vdW-DF3-opt1 run on Ca4Zn (I4/mmm) finished: density of states within about 0.4 eV of the Fermi level = 1.016 states/eV per atom
WC run on hafnium ruthenium boride (Hf₂Ru₆B) (#225) finished: volume = 14.1 Å³ per atom
HISS run on intermetallic NiPt₃Al₈ (#221) finished: density of states within about 0.4 eV of the Fermi level = 0.332 states/eV per atom, highest zone-centre vibration of the computed cell = 335.7 cm⁻¹, energy of mixing from PtAl2 and NiAl2 in the Fm-3m structure = 5.674 meV/atom
optPBE-vdW run on Ca2Pd2Ag (C2/m) finished: volume = 22.4 Å³ per atom
rVV10 run on AlB2-type ScB2 (P6/mmm), -1.5% uniaxial strain along [0001] (remark: without LO-TO splitting) finished: highest zone-center phonon = 741 cm⁻¹
PET-OMAD-S (machine-learned potential) run on gallium aluminum antimonide (Ga₂Al₃Sb₅) (#44) finished: volume = 28.9 Å³ per atom
DFT-HSE06 run on lanthanum copper bismuth sulfide (La₂CuBiS₅) (#46) (remark: without LO-TO splitting) finished: highest zone-center phonon = 355 cm⁻¹
PET-OMat-S (machine-learned potential) run on intermetallic Sc₂ZnAl₃ (#166) finished: bulk modulus = 84 GPa
DFT-PBEsol run on vanadium molybdenum nitride (VMoN₂) (#149) finished: elastic constant C33 = 853.5 GPa, elastic constant C44 = 284.9 GPa, Poisson's ratio (Hill average) = 0.239, longitudinal speed of sound in a polycrystal = 9.193 km/s, transverse speed of sound in a polycrystal = 5.381 km/s, elastic Debye temperature = 850.3 K
DFT-HSE06 run on Cs₂MgSiTe₄ (#121) (remark: doubtful: it includes the strain energy of another functional's geometry) finished: formation energy = -0.85 eV per atom
DFT (LDA) run on Ta7In (Fm-3m) finished: theoretical band gap = 0.00 eV
DFT-PBEsol run on intermetallic Pd₅Zn (#12) finished: density of states within about 0.4 eV of the Fermi level = 1.118 states/eV per atom
DFT-PBEsol run on indium gallium aluminum nitride (In₂Ga₃AlN₆) (#156) (remark: doubtful) finished: mean electronic relative permittivity = 6.705, mean lattice thermal conductivity at 300 K = 71.69 W/(m K), lattice thermal conductivity across the c axis at 300 K = 87.29 W/(m K), lattice thermal conductivity along the c axis at 300 K = 40.48 W/(m K), mean lattice thermal conductivity at 300 K with a single isotope of each element = 76.50 W/(m K), long-wavelength refractive index (mean over directions) = 2.589
MEAM (force field) run on intermetallic Mg₅Y (#65) (remark: without LO-TO splitting) finished: highest zone-center phonon = 224 cm⁻¹
r2SCAN+rVV10 run on calcium magnesium selenide (CaMg₅Se₆) (#12), biaxial ε_∥ = +0.5%, (100) plane finished: volume = 21.4 Å³ per atom
r2SCAN+D3(BJ) run on sodium silver hafnium sulfide (NaAg₃HfS₄) (#215) finished: mean electronic relative permittivity = 4.731, long-wavelength refractive index (mean over directions) = 2.175, birefringence (extraordinary less ordinary index) = 0.000
optB88-vdW run on intermetallic HfCuSn (#187) finished: volume = 18.7 Å³ per atom
PET-OMAD-S (machine-learned potential) run on MgAuAl (F-43m) finished: highest zone-centre vibration of the computed cell = 271.4 cm⁻¹
DD-PBE0 run on Be₂SnSiAs₄ (#82) finished: theoretical band gap = 1.16 eV
DFT-PBEsol run on SrB₂O₄ (#66) finished: electron effective mass = 0.84 electron masses
DD-RSH-CAM run on NaLiTe (P-62m) finished: theoretical band gap = 3.51 eV
DFT-r2SCAN run on beryllium mercury zinc telluride (Be₂HgZn₃Te₆) (#156) finished: density = 5.903 g/cm³, mean distance to the nearest neighbour = 2.575 Å, lattice constant a = 4.258 Å, lattice constant c = 21.14 Å, mean distance from the Be site to its 4 nearest neighbours = 2.541 Å
DFT-HSE06 run on intermetallic CuIn₂ (#166) finished: theoretical band gap = 0.00 eV
rev-vdW-DF2 run on Cu₃Sc₃SeS₅ (#157) (remark: doubtful) finished: electron effective mass = 1.32 electron masses
HSE06+D3(BJ) run on indium gallium selenide (In₃GaSe₄) (#160), uniaxially strained by -0.8% along [112̄0] finished: theoretical band gap = 1.17 eV
DFT (LDA) run on As₂GaN₃ (#156) (remark: doubtful: it relaxed to a cell whose proportions differ from the given one's by over 8%) finished: volume = 14.8 Å³ per atom
HSE03 run on titanium tantalum tin selenide (TiTaSnSe₆) (#156), at the lattice parameters of HfTaSnSe₆ finished: density of states within about 0.2 eV of the Fermi level = 0.300 states/eV per atom
DFT-PBEsol run on intermetallic VCrNi₈ (#83), biaxial ε_∥ = -1.2%, (001) plane finished: volume = 10.4 Å³ per atom
DFT-r2SCAN run on sodium cadmium hydride (Na₃CdH₅) (#140) (remark: without LO-TO splitting) finished: highest zone-center phonon = 1588 cm⁻¹
r2SCAN+D3(BJ) run on hafnium tantalum carbide (HfTa₂C₂) (#71) finished: density of states within about 0.4 eV of the Fermi level = 0.293 states/eV per atom
DFT-HSE06 run on BaSr3Zn2 (P4mm) (remark: without LO-TO splitting) finished: highest zone-center phonon = 109 cm⁻¹
DFT-r2SCAN run on Pt, biaxial ε_∥ = +1.5%, (111) plane finished: phonon-limited resistivity at 300 K = 10.5 μΩ cm; vs lab value: unstrained Pt (face-centered cubic, Fm-3m): resistivity 10.6 μΩ cm